First-principles data

formula  symmetry  case  functional  V/N [Å³ per atom]
GaInPAs  No. 160  +1.5% uniaxial strain along [0001]  GFN1-xTB (tight binding)  25